DFT (r2SCAN) predicts that Zn impurity in TiN [No. 225] (chemical potentials bounded by the elemental phases or spontaneous vacancy formation, competing compounds not considered) (remark: this method missed its lab check) has an equilibrium activation energy Q for diffusion via N vacancies in the Ti-rich limit, measured from its lowest-energy site of 4.18 eV and an equilibrium E_a for N-vacancy-assisted diffusion from the ground-state site, N-rich of 10.83 eV.